First-principles data

| formula | symmetry | case | functional | result |
|---|---|---|---|---|
| Cu2GeSTe2 | Imm2 | +3% uniaxial strain along [001] | GGA-PBEsol | DOS near EF (about ±0.2 eV) 0.264 states/eV per atom; energy relative to the unstrained structure 2.130 meV atom⁻¹; uniaxial normal stress (compression negative) 1.032 GPa |
| CaN6 | P21/m | - | HSEsol+SOC | orientationally averaged effective hole mass (harmonic average) 2.611 m₀; maximum zone-centre phonon frequency ω_max of the modelled cell 2343 cm-1 |
| cubic Rb2TeBr6 | - | on the lattice of Cs2TeBr6 | rSCAN | orientationally averaged effective hole mass (harmonic average) 1.765 m₀ |
| Ru3Ti2Nb | P4/mmm | - | HSE06 hybrid DFT | cell volume per atom 14.6 Å³ per atom |